orthorhombic Mg2OS in Pmmn, no. 59
functional: DFT-HSE06
calculated VBM–CBM gap: 4.31 eV

hexagonal MgNi2Al in P63/mmc, no. 194
functional: DFT (LDA)
calculated VBM–CBM gap: 0.00 eV

chromium(III) oxychloride (CrOCl), two-dimensional structure, uniaxial strain of +1% in the sheet plane, transverse to the shortest primitive vector, no Poisson relaxation
functional: DFT-HSE06
calculated VBM–CBM gap: 3.41 eV

CaZrO3 in Cmcm, on the lattice of SrZrO3
functional: HSE06@PBE
calculated VBM–CBM gap: 5.43 eV

triclinic GaAlSTeSe in P1, no. 1, ε_biax = -1% in the (100) plane
functional: B3PW91
calculated VBM–CBM gap: 3.20 eV

tetragonal Lu4ZrAg5 in P4/mmm, no. 123, +5.4% shear deformation between [001] and [110]
functional: DFT-HSE06
calculated VBM–CBM gap: 0.00 eV

B2 VRu in Pm-3m, no. 221, uniaxial [111] strain of +2.4%
functional: WC
calculated VBM–CBM gap: 0.00 eV
measured: unstrained VRu (CsCl type, Pm-3m): band gap = 0 eV (a metal, no gap)

ScAg5 in C2/m
functional: HISS+SOC
calculated VBM–CBM gap: 0.00 eV

orthorhombic IrNi5CuPd in Immm, no. 71
functional: SOGGA
calculated VBM–CBM gap: 0.00 eV

orthorhombic MnCu3Te2Se2 in Cmm2, no. 35
functional: DFT-HSE06
calculated VBM–CBM gap: 0.00 eV

triclinic CaTiSiGeO7 in P1, no. 1, at the lattice parameters of CaZrSiGeO7
functional: vdW-DF-C09
calculated VBM–CBM gap: 2.77 eV

tetragonal Fr2AsOF5 in I4mm, no. 107, at 6 GPa
functional: B3LYP
calculated VBM–CBM gap: 5.31 eV